Crystal & Symmetry & System & Theory & Remark & Result \\
\hline
a regular C-C bond with added O near the interface of SiO2 on the polar faces of 4H-SiC (model 4) & - & 1.1 Å into the 4H-SiC from interface 1, the Si face, (0001), of 4H-SiC against SiO2 & HISS & one site in one model; the defect moves or rebonds away from this site; the passivant doesn't stay bonded at the defect; includes a wider rearrangement of the stack; not checked against measurements & binding energy with respect to atomic O (positive = exothermic binding), q = +2 → +2 5.94 eV; binding energy with respect to atomic O (positive = exothermic binding), q = +1 → +1 6.01 eV; Eb(O) (free-atom reference, EF = EV of 4H-SiC, positive if bound) 5.94 eV \\
Li and Ta co-doped wurtzite AlN (12.5% and 12.5% of cation sites, respectively) & - & stress-free, one quasi-random Al36Li6Ta6N48 cell & r²SCAN+rVV10 & this method missed its lab check; the gap is narrow, which makes responses unsure & high-frequency relative permittivity ε∞ perpendicular to c 5.37; out-of-plane optical dielectric constant (parallel to c) 6.17 \\
Rh & Fm-3m & hop of a single Mn impurity into an adjacent Rh vacancy, 2.69 Å jump with fractional vector 0, 0.5, 0.5 & r²SCAN + a wind-force scattering model & this method missed its lab check; its sign is often wrong in transition metals & K (= Z*w·ρ, j ∥ jump direction, negative along the electron flow) 23 micro-ohm cm \\
Cl-covered Si(001)-2×1 & - & reaction SiH4(g) + Cl* → H* + SiH3Cl(g) (exchange with a surface group; the two bonds swap partners) at a surface Ge atom next to Si, 2.36 nm² cell & transition-state theory on HSE06-D3(BJ)//r²SCAN+rVV10 & not checked against measurements; other bonds change too & base-10 logarithm of the per-site rate (s⁻¹, per free site) of barrier crossing from the gas at 1 Torr and 400 °C -6.3; base-10 logarithm of the per-site rate (s⁻¹, per free site) of barrier crossing from the gas at 1 Torr and 600 °C -4.2; base-10 logarithm of the per-site rate (s⁻¹, per free site) of barrier crossing from the gas at 1 Torr and 800 °C -2.8; base-10 logarithm of the per-site rate (s⁻¹, per free site) of barrier crossing from the gas at 1 Torr and 1000 °C -1.8 \\
elementary step CH3CHCH2* + * → CH2CHCH2* + H* on Mo(321) & - & - & RPBE//rev-vdW-DF2 & not checked against measurements & energy of reaction with all species adsorbed separately -0.82 eV \\
dried a-SiO2 slab with a free OH coverage of 1.4 nm⁻² and strained Si exposed at the surface & - & I atom (bonded to Hf; one of 4 alike) of intact adsorbed HfI4, coverage 0.69 per nm² & HSE06 ΔSCF on r²SCAN+rVV10 geometries & its lab check passed, but had no case like this; one small patch, and a learned potential made the glass; the surface is metastable, as it has a lower form; at best metastable, as a reacted form is lower & I 3d5/2 core-electron binding energy (CEBE) from the adsorbate-free substrate's vacuum level on a scale anchored to one measured line 625.18 eV \\
In3AlAs4 & P-43m & yttrium incorporated on the indium sublattice (YIn), an ordered alloy & DD-RSH-CAM & - & single stable charge state of the dopant 0.00 e \\
β-Si3N4 & P63/m & Mg on Si's site next to P on Si's site, charge -1, C1 symmetry, local vibrational mode: the 3rd highest of 4 found about its light atoms, in a phonon gap & RPBE at r²SCAN's lattice & its lab check passed, but had no case like this; further local modes may be missing & harmonic frequency ω 821 1/cm \\
decomposition of adsorbed Mo(NH3)Cl2 to adsorbed MoCl2 and NH3 over the Mo/N-terminated (001) surface of β-Mo2N & - & - & r²SCAN+rVV10//rev-vdW-DF2 & this method puts whole depositions too far uphill; the program warned about an electronic state & energy of reaction with all species adsorbed separately 0.07 eV \\
In-Ga-Zn oxide (amorphous, 1:3:6 metal atomic ratio) & - & Zn atom (bonded to 4 O; 3.15 Å from the defect) at an O vacancy holding one H (charge -1; as H on metal; the missing O was bonded to 1 In and 2 Zn; nearest metals Zn at 1.8 Å, In at 2.1 Å, Zn at 2.8 Å, Zn at 2.8 Å and Zn at 3.0 Å) & r²SCAN & not checked against measurements; a learned potential made the glass; it may ionize in a larger cell; metals trap two of the electrons, and in HSE06 such forms are almost never as stable as charge +1; without the cell's charged background, about 0.2 eV higher per unit of positive charge; with the core hole its sign may differ & Zn 1s BE shift (initial state only) vs. mean Zn BE of the defect-free film 0.14 eV; initial-state zinc 1s core-electron binding energy minus that of the same atom without the defect -0.04 eV \\
reaction cyclo[CH(CH(CH3)2)CH2CH2CH(CH3)CH2CH2]* → cyclo[C(CH(CH3)2)CH2CH2CH(CH3)CH2CH2]* + H* on Ru(10-11) & - & - & optB88-vdW//rev-vdW-DF2 & not checked against measurements & energy of reaction with all species adsorbed separately 0.30 eV \\
the aqueous conversion of [Bi(OH)2(H2O)4]⁺ (roughly octahedral, singlet) to [Bi(OH)2(H2O)2]⁺ (seesaw, singlet) & - & balanced by liquid water & PBE0-D3(BJ)/SMD//B3LYP-D4 with no outer waters & not checked against measurements & ΔG° at 25 °C -15.9 kJ/mol \\